Simulation summary

* hydrogen interstitial close to the amorphous ZrO2/amorphous Al2O3 interface, 4.7 Å inside a-Al2O3 from interface 2, coordinated by 1 O (q = +1) or 2 Al (q = -1): HSE06 (remark: one site in one model; this method missed its lab check) isotropic 1H hyperfine parameter at the most spin-polarized atom in charge state 0 1001.1 MHz